Calculated properties

[HSE06 on r2SCAN geometries] amorphous InGaZnO4, O atom (bonded to 2 In and 2 Ga; 2.67 Å from the defect) at an O vacancy holding one H (charge -1; as H on metal; the missing O was bonded to 1 In, 1 Ga and 1 Zn; nearest metals In at 1.9 Å, Ga at 2.1 Å, Zn at 2.1 Å, Ga at 2.8 Å and Ga at 3.2 Å) (remark: such values missed their lab check; a learned potential made the glass; it may ionize in a larger cell; metals trap two of the electrons, and in HSE06 such forms are almost never as stable as charge +1): ¹⁷O C_Q = 2.65 MHz